Crystal & Space group & System & observed & Theory & Remark & Result \\
\hline
ferroelectric LiNbO3 & R3c & - & density = 4.628 g/cm³ (ilmenite, single crystal), a = 5.15, c = 13.864 Å (single crystal, 298 K, congruent composition) & DFT-PBEsol & - & density 4.667 g/cm^3; mean nearest-neighbor separation 1.916 Å; a 5.134 Å; lattice parameter c 13.82 Å; mean distance between the lithium site and the 6 closest atoms 2.145 Å \\
Pb3CdSeTe3 & Pmmm & -3.6% uniaxial strain along [010] & - & DFT-PBE & doubtful & ΔE vs. the undeformed cell 15.92 meV/atom \\
Ga3Al3As3Bi2Sb & Cm & - & - & DFT-PBE & - & calculated band gap 0.0 eV \\
Na3CuCl4 & P-43m & - & - & DFT-PBE & - & E$_{form}$ -1.4 eV/atom \\
ordered Ga$_{0.5}$Al$_{0.5}$N & P3m1, no. 156 & - & - & DFT-PBE & - & shear modulus (VRH average) 112.6 GPa; Hill Young's modulus E$_H$ 279.9 GPa; elastic tensor component C$_{11}$ 345.0 GPa; elastic tensor component C$_{12}$ 117.0 GPa; elastic tensor component C$_{13}$ 82.98 GPa \\
ordered Zr$_{0.25}$Ti$_{0.75}$O$_2$ & C222, no. 21 & ε_[010] = +1.5%, uniaxial & - & PBEsol+U & doubtful & hole eff. mass (directional harmonic avg.) 2.884 m_e \\
CrCa$_4$O$_6$ & C2/c, no. 15 & - & - & PBE+U & - & net magnetization 0.2 μB per atom \\
ordered Zr$_{0.5}$Hf$_{0.5}$Si & P2$_1$/m, no. 11 & with the lattice vectors of ZrTiSi$_2$ & - & DFT-PBEsol & - & mean nearest-neighbor separation 2.522 Å; mean distance between the hafnium site and the 7 closest atoms 2.688 Å \\
ordered Hf$_{0.75}$Zr$_{0.25}$N & Cmmm, no. 65 & biaxially strained by +0.75% in the (001) plane & - & DFT-PBEsol & - & longest N–neighbour distance in the first coordination sphere 2.303 Å; out-of-plane strain normal to (001) -0.526 % \\
h-BN & P63/mmc & +1.2% biaxial strain in the (0001) plane & unstrained BN (hexagonal, graphite-type, P63/mmc): a = 2.504 Å; unstrained BN (layered, graphite-like, P63/mmc): density = 2.25 g/cm³ & rev-vdW-DF2 & - & a 2.540 Å; lattice parameter c 6.561 Å; density 2.248 g/cm^3; mean nearest-neighbor separation 1.467 Å; minimum first-shell coordination distance d$_{min}$ of B 1.467 Å; longest B–neighbour distance in the first coordination sphere 1.467 Å \\
titanium disilicide (TiSi$_2$) & Fm-3m, no. 225 & - & - & DFT (LDA) & doubtful & net magnetization 0.0 μB per atom \\
NbScSr$_2$O$_6$ & C2/c, no. 15 & - & - & vdW-DF-cx & doubtful & hole eff. mass (directional harmonic avg.) 1.930 m_e \\